Calculated properties

Crystal & Space group & System & Theory & Density of states within about 0.4 eV of the Fermi level [states/eV per atom] \\
\hline
RuGa2Al6 & P31m & neutral Ga vacancy, 27-atom cell & DFT (PBEsol) & 0.363 \\
YB$_{4}$ & P4/mbm & gallium incorporated on the boron sublattice (Ga$_\text{B}$) (site 1 of 3), substituted fraction x = 1/32 & DFT (PBEsol) & 0.126 \\
SrPt4Ge12 & Im-3 & Si substituting for Ge, 1 in 24 & N12 & 0.476 \\
PtNi3Zn4 & Pmmm & neutral H interstitial, 32-atom cell & TM & 0.325 \\
Zr5Te4 & I4/m & Re substituting for Zr (12-fold site), 1 in 15 & DFT (PBEsol) & 0.582 \\
Zr$_{14}$ReTe$_{12}$ & I4/m & - & DFT (PBEsol) & 0.582 \\
Ag3Cu4 & R-3m & - & optB88-vdW & 0.282 \\
ordered Sr$_{0.25}$Ca$_{0.75}$Mg & P4/mmm & zirconium incorporated on the calcium sublattice (Zr$_\text{Ca}$) (site 1 of 3), doped with 8.33% zirconium & MGGAC & 0.730 \\